Simulation summary

r2SCAN meta-GGA predicts that Pt₈Ga [I4/mmm] has a bulk modulus B of 260 GPa.
r2SCAN meta-GGA gives ZrCu₂P₂ [P3̄m1] a magnetic moment per atom of 0.00 μB per atom.